formula, symmetry, system, method, remark, result, measured
ThZr3O8, "P-42m, #111", -, r2SCAN meta-GGA, -, formation energy per atom -3.8 eV per atom, -
Li3BeGeP3, "Cm, #8", (010) surface, r2SCAN meta-GGA, -, surface formation energy 0.6 J/m2, -
ReO2, Pbcn, -, r2SCAN meta-GGA, -, ρ_calc 11.61 g cm⁻³; energy above the lowest-energy combination of other phases -75 meV per atom; atomization energy per atom 6.05 eV per atom, density = 11.4 g/cm³ (orthorhombic)
ScNi2B2C (scandium nickel borocarbide), "I4/mmm, #139", -, r2SCAN with the coupling to phonons, -, linear specific heat coefficient at the r2SCAN level 19.16 mJ/(mol K²), -
Sr4YRh5Al20Si10, "P4/m, #83", -, r2SCAN meta-GGA, -, magnetic moment 0.0 μB per atom, -
Nb3W2S10, "P-3m1, #164", -, r2SCAN meta-GGA, -, average interband ε2 from 800 to 2500 nm 7.9; average 700–1350 nm optical absorption per particle volume for a small spherical nanoparticle in water 8.6 μm² per μm³; average 400–700 nm optical absorption per particle volume for a small spherical nanoparticle in water 9.6 μm² per μm³, -
In2Al3BiSb4, R3m, (0001) surface, r2SCAN+rVV10, may be polar, surface formation energy 0.8 J/m2, -
KBeCl2F, "Pnma, #62", -, r2SCAN meta-GGA, -, formation energy per atom -2.5 eV per atom, -
Ag2Ge2Sb2Se5S, "Pc, #7", -, r2SCAN meta-GGA, -, compression modulus 28 GPa, -
ZrTeS, "C2/m, #12", -, r2SCAN+rVV10, -, calculated band gap 0.0 eV, -
Pt3Pb2Sb, Cmcm, (010) surface, r2SCAN meta-GGA, -, work function Φ 4.2 eV, -
GeSbTe3, C2/m, -, HSE06+D3, -, volume 31 Å3/atom, -
LiIn2PTe2, "I-4m2, #119", (001) surface, r2SCAN+rVV10, -, surface formation energy 0.4 J/m2, -
Cd4BeTe5, I-4m2, -, r2SCAN+rVV10, -, formation energy per atom -0.5 eV per atom, -
KLiZn2As2, "P-3m1, #164", (10-12) surface, r2SCAN+rVV10, -, surface formation energy 0.6 J/m2, -
hexagonal titanium diboride, -, (10-11) surface, r2SCAN meta-GGA, -, work function Φ 4.5 eV, TiB2 (P6/mmm): work function = 4.19 eV
Cr5O12, "R-3, #148", -, r2SCAN+U, -, magnetic moment 0.0 μB per atom, -
ScVO4, P2/c, wavelength: 193, "HSE06 with independent particles, at long wavelengths", -, "static refractive index (HSE06, independent-particle approximation) 2.33; long-wavelength birefringence in the independent-particle approximation with HSE06 bands 0.202", -
AuO, "I41/a, #88", -, r2SCAN meta-GGA, -, formation energy per atom -0.1 eV per atom, -
ε-tantalum nitride, "P-62m, #189", -, "r2SCAN, harmonic", -, "lowest zone-center optical phonon frequency from r2SCAN (imaginary modes shown as negative) 150 1/cm; maximum Γ-point phonon frequency ω_max (r²SCAN, no non-analytic term correction) 696 1/cm; lowest r2SCAN phonon frequency at zone-boundary points q = G/2 (negative if imaginary) 106 1/cm; max. imag. phonon freq. (r2SCAN, listed as negative, 0 if none) 0 1/cm; maximum phonon frequency (r2SCAN) 712 1/cm; average phonon frequency (r2SCAN) 400 1/cm", -
Na2CuAsS4, "C2, #5", -, r2SCAN meta-GGA, -, compression modulus 32 GPa, -
TlGaAlI3, "P21/m, #11", -, HSE06 hybrid DFT, -, calculated band gap 1.4 eV, -
MgGeWO6, "P42nm, #102", -, r2SCAN+U, -, magnetic moment 0.0 μB per atom, -
FeCoSi4, "R-3m, #166", (01-12) surface, r2SCAN meta-GGA, -, surface formation energy 1.6 J/m2, -